Computed values

| Formula | System | Functional | Remark | Result |
|---|---|---|---|---|
| gaseous GeHEt3 | name: triethylgermane | binary-encounter-Bethe (BEB) theory on Hartree-Fock orbitals with an ωB97M-V threshold | not checked against measurements | maximum total ionisation cross section by electron impact 20.7 Å²; electron energy at the peak of the ionisation cross section 71 eV |
| adatom of silicon on the Fe₂P-type Pd₂Si(101̄0) surface terminated by both Pd and Si atoms | most stable bulk-truncated termination | DFT-PBEsol | not checked against measurements; the crystal distorts easily, so it may depend on the cell | effective formation energy for the stoichiometric composition of the bulk at 300 °C, relative to that bulk 0.79 eV |
| H⁻ + NH₂CH⁺ ion-pair channel of gas-phase CH₂NH₂ under electron impact | parent molecule: aminomethyl radical | PBE0-D3(BJ)//ωB97X-D3(BJ) | not checked against measurements | reaction threshold energy from thermochemistry at 0 K 10.71 eV |
| 1T-CoTe₂ | relaxed using the r2SCAN functional | r²SCAN + Boltzmann transport with a constant mean free path | this method missed its lab check; without dispersion, so weakly bound layers or chains may lie too far apart; so anisotropic that a polycrystal's value can lie far from the mean | 295 K Hall concentration (unsigned, from the mean Hall coefficient) 2.02 ×10²² cm⁻³; μH(295 K) per nm of mean free path 1.94 cm² V⁻¹ s⁻¹ |